crystal & theory & remark & top of the proposed energy profile, with the gas-phase reactant as the zero of energy [eV] \\
\hline
SiCl$_{3}$I(ads) → SiCl$_{2}$I(ads) + Cl(ads) on HfSi(210) (Si termination, b < c < a setting) & rev-vdW-DF2 & this method missed its lab check; it probably has a faster way to split; no saddle was found on the path & -2.14 \\